{"formula": "the gas-phase silylation NiCp(NO) + SiH4 → Ni(SiH3)(NO) + CpH", "xc": "transition-state theory with Eckart tunneling on ωB97M-V//ωB97X-D3(BJ)", "remark": "not checked against measurements; spin-contaminated", "log10 of the high-pressure-limit rate constant (cm³ molecule⁻¹ s⁻¹) at 100 °C": -34.3, "log10 of the high-pressure-limit rate constant (cm³ molecule⁻¹ s⁻¹) at 200 °C": -29.4, "log10 of the high-pressure-limit rate constant (cm³ molecule⁻¹ s⁻¹) at 300 °C": -26.2, "log10 of the high-pressure-limit rate constant (cm³ molecule⁻¹ s⁻¹) at 400 °C": -23.9}
{"formula": "gas-phase reaction Si(OCH3)4 + HI → SiI(OCH3)3 + CH3OH", "xc": "transition-state theory with Eckart tunneling on r2SCAN-D4//ωB97X-D3(BJ)", "remark": "the same calculation in ωB97M-V missed its lab check on rates", "log10 of the high-pressure-limit rate constant (cm³ molecule⁻¹ s⁻¹) at 100 °C": -25.3, "log10 of the high-pressure-limit rate constant (cm³ molecule⁻¹ s⁻¹) at 200 °C": -22.9, "log10 of the high-pressure-limit rate constant (cm³ molecule⁻¹ s⁻¹) at 300 °C": -21.2, "log10 of the high-pressure-limit rate constant (cm³ molecule⁻¹ s⁻¹) at 400 °C": -20.0}
{"formula": "the gas-phase ligand exchange RuHF4 + BH3 → RuH2F3 + BH2F", "xc": "transition-state theory with Eckart tunneling on PW6B95-D3(BJ)//ωB97X-D3(BJ) (ωB97X-V for some structures)", "remark": "not checked against measurements; in ωB97M-V at 300 °C it's limited by collisions, so only an upper bound; a lower saddle may exist; needs a change of spin, so may be far slower; overstated, as the saddle lies below the reactants; a path in another spin may be far faster", "log10 of the second-order rate constant (cm^3 molecule^-1 s^-1) for the S = 3/2 pathway at 100 °C in the infinite-pressure limit": -9.2, "log10 of the second-order rate constant (cm^3 molecule^-1 s^-1) for the S = 3/2 pathway at 200 °C in the infinite-pressure limit": -9.2, "log10 of the second-order rate constant (cm^3 molecule^-1 s^-1) for the S = 3/2 pathway at 300 °C in the infinite-pressure limit": -9.4, "log10 of the second-order rate constant (cm^3 molecule^-1 s^-1) for the S = 3/2 pathway at 400 °C in the infinite-pressure limit": -9.6}
{"formula": "gas-phase protolysis Pt(MeCp)(CH3)F2 + HF → Pt(MeCp)F3 + CH4", "xc": "transition-state theory with Eckart tunneling on ωB97M-V//ωB97X-D3(BJ)", "remark": "this method missed its lab check on rates", "log10 of the high-pressure-limit rate constant (cm³ molecule⁻¹ s⁻¹) at 100 °C": -36.5, "log10 of the high-pressure-limit rate constant (cm³ molecule⁻¹ s⁻¹) at 200 °C": -31.6, "log10 of the high-pressure-limit rate constant (cm³ molecule⁻¹ s⁻¹) at 300 °C": -28.3, "log10 of the high-pressure-limit rate constant (cm³ molecule⁻¹ s⁻¹) at 400 °C": -26.0}
{"formula": "gas-phase GeH4 activation by Ir(acac)(CO)2 via oxidative addition to form IrH(GeH3)(acac)(CO)2", "case": "acac: acetylacetonate", "xc": "transition-state theory with Eckart tunneling on ωB97M-V//ωB97X-D3(BJ)", "remark": "this method missed its lab check on rates; may be far slower at low pressure", "log10 of the high-pressure-limit rate constant (cm³ molecule⁻¹ s⁻¹) at 100 °C": -22.9, "log10 of the high-pressure-limit rate constant (cm³ molecule⁻¹ s⁻¹) at 200 °C": -20.9, "log10 of the high-pressure-limit rate constant (cm³ molecule⁻¹ s⁻¹) at 300 °C": -19.6, "log10 of the high-pressure-limit rate constant (cm³ molecule⁻¹ s⁻¹) at 400 °C": -18.6}
{"formula": "the gas-phase silylation NbCl5 + Si2Cl6 → Nb(SiCl3)Cl4 + SiCl4", "xc": "transition-state theory with Eckart tunneling on ωB97M-V//ωB97X-D3(BJ)", "remark": "not checked against measurements", "log10 of the high-pressure-limit rate constant (cm³ molecule⁻¹ s⁻¹) at 100 °C": -39.7, "log10 of the high-pressure-limit rate constant (cm³ molecule⁻¹ s⁻¹) at 200 °C": -34.6, "log10 of the high-pressure-limit rate constant (cm³ molecule⁻¹ s⁻¹) at 300 °C": -31.3, "log10 of the high-pressure-limit rate constant (cm³ molecule⁻¹ s⁻¹) at 400 °C": -28.9}
{"formula": "ligand redistribution Ta(CH3)3Cl2(g) + Ga(CH3)3(g) → Ta(CH3)4Cl(g) + Ga(CH3)2Cl(g)", "xc": "transition-state theory with Eckart tunneling on PW6B95-D3(BJ)//ωB97X-D3(BJ)", "remark": "not checked against measurements; a lower saddle may exist", "log10 of the high-pressure-limit rate constant (cm³ molecule⁻¹ s⁻¹) at 100 °C": -17.4, "log10 of the high-pressure-limit rate constant (cm³ molecule⁻¹ s⁻¹) at 200 °C": -16.9, "log10 of the high-pressure-limit rate constant (cm³ molecule⁻¹ s⁻¹) at 300 °C": -16.6, "log10 of the high-pressure-limit rate constant (cm³ molecule⁻¹ s⁻¹) at 400 °C": -16.3}
{"formula": "ligand redistribution SnH2(CH3)2(g) + AlH3(g) → SnH3(CH3)(g) + AlH2(CH3)(g)", "xc": "transition-state theory with Eckart tunneling on PW6B95-D3(BJ)//ωB97X-D3(BJ)", "remark": "not checked against measurements", "log10 of the high-pressure-limit rate constant (cm³ molecule⁻¹ s⁻¹) at 100 °C": -17.7, "log10 of the high-pressure-limit rate constant (cm³ molecule⁻¹ s⁻¹) at 200 °C": -16.8, "log10 of the high-pressure-limit rate constant (cm³ molecule⁻¹ s⁻¹) at 300 °C": -16.3, "log10 of the high-pressure-limit rate constant (cm³ molecule⁻¹ s⁻¹) at 400 °C": -15.8}
{"formula": "gas-phase ligand-exchange reaction of CrO2Cl2 with SiH3N(CH3)2 to form CrO2(N(CH3)2)Cl and SiH3Cl", "xc": "transition-state theory with Eckart tunneling on PW6B95-D3(BJ)//ωB97X-D3(BJ)", "remark": "not checked against measurements", "log10 of the high-pressure-limit rate constant (cm³ molecule⁻¹ s⁻¹) at 100 °C": -20.5, "log10 of the high-pressure-limit rate constant (cm³ molecule⁻¹ s⁻¹) at 200 °C": -19.6, "log10 of the high-pressure-limit rate constant (cm³ molecule⁻¹ s⁻¹) at 300 °C": -19.0, "log10 of the high-pressure-limit rate constant (cm³ molecule⁻¹ s⁻¹) at 400 °C": -18.5}
{"formula": "gas-phase abstraction dicarbonyl(ethylcyclopentadienyl)rhodium + NH2 → Rh(cyclo[C(CHCH3)CHCHCHCH])(CO)2 + NH3", "xc": "transition-state theory with Eckart tunneling on r2SCAN-D4//ωB97X-D3(BJ)", "remark": "not checked against measurements", "log10 of the high-pressure-limit rate constant (cm³ molecule⁻¹ s⁻¹) at 100 °C": -12.9, "log10 of the high-pressure-limit rate constant (cm³ molecule⁻¹ s⁻¹) at 200 °C": -12.9, "log10 of the high-pressure-limit rate constant (cm³ molecule⁻¹ s⁻¹) at 300 °C": -12.8, "log10 of the high-pressure-limit rate constant (cm³ molecule⁻¹ s⁻¹) at 400 °C": -12.7}
{"formula": "the gas-phase oxidative addition Cu(acac) + CH3OH → CuH(CH3O)(acac)", "case": "acac: acetylacetonate", "xc": "transition-state theory with Eckart tunneling on PW6B95-D3(BJ)//ωB97X-D3(BJ)", "remark": "the same calculation in ωB97M-V missed its lab check on rates; may be far slower at low pressure", "log10 of the high-pressure-limit rate constant (cm³ molecule⁻¹ s⁻¹) at 100 °C": -30.3, "log10 of the high-pressure-limit rate constant (cm³ molecule⁻¹ s⁻¹) at 200 °C": -27.0, "log10 of the high-pressure-limit rate constant (cm³ molecule⁻¹ s⁻¹) at 300 °C": -24.8, "log10 of the high-pressure-limit rate constant (cm³ molecule⁻¹ s⁻¹) at 400 °C": -23.3}
{"formula": "gas-phase ligand exchange Al(CH3CH(CH3)O)(CH3)2 + GeH4 → AlH(CH3)2 + GeH3OCH(CH3)2", "xc": "transition-state theory with Eckart tunneling on ωB97M-V//ωB97X-D3(BJ)", "remark": "not checked against measurements; in ωB97M-V at 300 °C it's limited by the products' separation, so only an upper bound", "log10 of the high-pressure-limit rate constant (cm³ molecule⁻¹ s⁻¹) at 100 °C": -25.4, "log10 of the high-pressure-limit rate constant (cm³ molecule⁻¹ s⁻¹) at 200 °C": -21.7, "log10 of the high-pressure-limit rate constant (cm³ molecule⁻¹ s⁻¹) at 300 °C": -19.5, "log10 of the high-pressure-limit rate constant (cm³ molecule⁻¹ s⁻¹) at 400 °C": -18.4}